DFT results

Calculations on an extra Si atom adsorbed on the terminating Si/Zr layer of CrB-type ZrSi(111) (ideal surface with the energetically preferred termination) with r²SCAN (remark: not checked against measurements; the path runs obliquely to this direction) yield a Vineyard prefactor for hopping across [1-10] of 5.3 THz and an unstable-mode frequency at the saddle point, across [1-10] (magnitude) of 4.4 THz.
Calculations on an O vacancy near the interface of amorphous SiO2 on amorphous InGaZnO4 (model 2) (5.4 Å into the amorphous SiO2 from interface 1, total charge +1, reaction: Si-H-Si → Si-Si + H on a nearby anion) with r²SCAN (remark: one path at one site in one model; the products have a lower arrangement; not checked against measurements) yield an activation energy of the reverse reaction of 1.64 eV and a reaction energy (negative = exothermic) of 0.55 eV.
Calculations on the reaction Si-CH3 + HF → Si-F + CH4 of one molecule with one Si-CH3 bond in hydrogenated amorphous silicon carbide (SiC:H) with 42% H (modelled as Si40C44H60) (at one 1.88 Å bond picked for a low transition state, with the attacked Si bonded to 2 C and 2 Si, and the leaving C to 3 H and 1 Si at angles of 108°, 109° and 114° to the bond, before the molecule comes) with r²SCAN+rVV10 (remark: the glass is a bond-switching model) yield an attacked-Si Bader charge of 1.65 e and a partial charge (Bader) on the leaving C of -0.69 e.
Calculations on TS1 for Ge–O bond cleavage in Ge(OH)F2-OGe(OH)3 (GeO2 cluster model) by aqueous OH⁻ (3 further explicit waters, etchant at 1 mol/L, associative path; at this point: Ge-O forms) with B3LYP-D4/C-PCM yield an internuclear distance of the scissile Ge–O bond to the leaving group of 1.780 Å, an imaginary-mode frequency ν_i (magnitude) of 78 1/cm, a forming Ge–O bond distance of 2.298 Å and an angle between the forming bond and the leaving-group bond of 85 °.
Calculations on one impact of a neutral 15 eV He atom on clean (100)-oriented tungsten surface (incident along the normal, on a line that passes 0.93 Å from W at the top and 1.44 Å from W 1.5 Å below the top, slab at 0 K) with r²SCAN molecular dynamics (remark: one trajectory, not a mean) yield a kinetic energy of the remaining atoms at the end of the simulation (126 fs) of 0.80 eV, a rise in the system's potential energy when the run ends at 126 fs of 1.01 eV and a final energy loss to the surrounding solid through damping after 126 fs of 0.15 eV.
Calculations on the reaction Hf-O + HF → Hf-F + H-O of one molecule with one Hf-O bond in amorphous HfAl2O5 network (one reaction site selected for a low transition state, bond length 2.01 Å, 6 O on the attacked Hf, 2 Al and 1 Hf on the leaving O, angles to that bond at O of 107° and 136°) with PBE0-D3(BJ) on r²SCAN+rVV10 geometries (remark: the same calculation in r2SCAN+rVV10 missed its lab check on reaction energies; a learned potential made the glass; other bonds change too; the search is unsure in glasses with a metal; the molecule falls apart with no barrier; the attacked bond doesn't fully break) yield a Δ_rE relative to the infinitely separated molecule and glass, negative if exoergic of -0.12 eV.
With LAK on r²SCAN geometries, we obtain for an O atom (bonded to 1 In, 1 Ga and 2 Zn; 3.01 Å from the defect) at an O vacancy (charge 0; the missing O was bonded to 1 In and 2 Ga; nearest metals Ga at 1.6 Å, Ga at 1.8 Å, In at 2.3 Å, Zn at 2.9 Å and Zn at 3.0 Å) in amorphous form of InGaZnO4 (remark: such values missed their lab check; a learned potential made the glass) a ¹⁷O quadrupolar coupling constant C_Q of -1.40 MHz.
Calculations on a surface Cu atom (bonded to 9 Cu, and to Mo of the adsorbate; 0.2 Å below the adsorbate-free surface's top heavy atom) beside intact adsorbed MoO2Cl2 on bare (111)-oriented copper surface (adsorbate coverage of 1.14 per nm²) with r²SCAN+rVV10 (remark: partly dissociated, with a bond stretched by over 18%; at best metastable, as a reacted form is lower) yield a shortest Cu–Cu bond of 2.39 Å, a length of the longest copper–copper bond of 2.65 Å and a bond length between surface Cu and adsorbate Mo of 2.46 Å.